Within PBEsol, the (101) surface of ZnLaPO (P4/nmm) (10.9 Å film) is found to have an EA of 1.91 eV.